Computed values

Q: What does a mean-field microkinetic model on RPBE//rev-vdW-DF2 (worse than guessing on published processes) give for thermal ALD of Ni on Ni(111) from Ni(EtCp)2, then chd (doses: 10 Pa for 2 s then 100 Pa for 10 s, with 5 s purges, chd: 1,3-cyclohexadiene) (remark: this model missed its lab check; the model has no sink for the precursor's carbon, so any that stays limits growth; no growth of Ni; that may be false, as this functional puts deposition too far uphill)?
A: The net Ni loading per cycle at T = 100 °C is 0.00 atoms/nm², the net Ni loading per cycle at T = 200 °C is 0.00 atoms/nm², the net Ni loading per cycle at T = 300 °C is 0.00 atoms/nm² and the net Ni loading per cycle at T = 400 °C is 0.00 atoms/nm².

Task: estimate the result of a mean-field microkinetic model on r2SCAN+rVV10//rev-vdW-DF2 (worse than guessing on published processes) for thermal Ni(CO)4–SiH2Cl2 ALD of NiSi onto a NiSi(010) slab terminated by both Ni and Si (axes b < a < c) (doses: 10 Pa for 2 s then 100 Pa for 10 s, with 5 s purges) (remark: this model missed its lab check; growth from the precursor alone may be false; the model has no sink for the precursor's carbon, so any that stays limits growth; saturation is unsure, as dense layers rebuild the surface; unlimited, CVD-like growth from an endless supply of gas, off the film's composition, with solid C favoured).
Answer: net Ni loading per cycle at T = 200 °C 300 atoms/nm², net Si loading per cycle at T = 200 °C 46 atoms/nm², net Ni loading per cycle at T = 300 °C 2500 atoms/nm² and net Si loading per cycle at T = 300 °C 14 atoms/nm²